| Compound | System | Method | Remark | E_seg vs. substitutional solute in bulk RuAl (E_seg < 0: segregation favored) [eV] |
|---|---|---|---|---|
| Cl-for-Al substitution at the Σ5 (210)[001] symmetric tilt grain boundary in RuAl of CsCl type | Al substitutional site, 2.7 Å off the boundary plane, 1 solute/1.19 nm² | DFT-r2SCAN | not checked against measurements | -0.64 |